r2SCAN shifted to the HSE06 gap gives CaAgRuF₆ (P4₂nm) a calculated absorption edge offset above E_g of 0.09 eV, a direct optical absorption onset E_onset at 10 μm⁻¹ of 4.60 eV, an α_direct at λ = 589 nm of 0.00 per μm and an ideal solar conversion efficiency of a 0.5 micron thick PV cell without phonon-assisted absorption of 1.5 %.

r2SCAN+rVV10 predicts that SrPdSnSb (Cmcm) has an optical absorption per unit volume of a small spherical particle in water between 400 and 700 nm of 23 μm²/μm³ and an optical absorption per unit volume of a small spherical particle in water between 700 and 1350 nm of 7.3 μm²/μm³.

r2SCAN+rVV10 predicts that Co₂PtSe₆ (C2/m) has an interband ε_2 averaged over 800–2500 nm of 18.

r2SCAN+rVV10 gives Li₂Pb₃ThTe₆ (C2/m) a formation enthalpy of -0.87 eV per atom.

r2SCAN+U predicts that CuMg₂F₆ (P4₂/mnm) has a V/N of 10.9 Å^3/atom.

DFT-r2SCAN predicts that Sr₃Ag₇Zn₂ (R3̄m) has an imaginary part of the dielectric constant due to interband transitions at 3 eV of 2.6 and an imaginary part of the dielectric constant due to interband transitions at 5 eV of 4.2.

DFT-r2SCAN predicts that ScHf₂Pd₃ (P4/mmm) has a formation enthalpy of -0.70 eV per atom.

r2SCAN+rVV10 gives CsPbAcSe₃ (P2₁/m) a main component V_zz of the EFG tensor at Ac of 11.6 ×10²¹ V/m² and a quadrupole asymmetry parameter for actinium of 0.35.

r2SCAN+rVV10 predicts that Sr₃SiH₂ (Cmcm) has a distance to the convex hull of 55 meV atom⁻¹, a cohesive energy E_c of 3.08 eV per atom and a density ρ of 3.25 g/cc.

DFT-r2SCAN predicts that Y2Si2O7 (P21/m) has a mean Bader effective charge Q_B of Y of 2.33 e, a mean Bader effective charge Q_B of Si of 3.31 e and a mean Bader effective charge Q_B of O of -1.61 e.

DFT-r2SCAN predicts that Mg₄Ga₂Al₅ (P2/m) has a CIE 1976 lightness of 93, a CIELAB a* of 1, a CIE b* of 0.00 and a chroma in the CIE L*a*b* colour space of 1.

r2SCAN+rVV10 gives Cs₄B₉Se₉ (P1̄) a ΔE(VB1–VB2) of 0.09 eV.

r2SCAN+rVV10 shifted to the HSE06 gap predicts that Tl₃PO₃S (P6₃) has an ordinary refractive index at 589 nm of 2.38 and a RI at 589 nm (along c) of 2.50.

r2SCAN+U gives Mg₁₄FeVO₁₆ (P4/mmm) a m_h* (∥ c) of 29 mₑ.

DFT-r2SCAN gives AcZrSbO₆ (P3̄1c) a closest Sb–O contact distance of 1.99 angstrom, a closest Zr–O contact distance of 2.10 angstrom and a closest Ac–O contact distance of 2.56 angstrom.

r2SCAN+rVV10 predicts that Cs₂CeSnS₄ (P2/m) has a formation enthalpy of -1.49 eV per atom.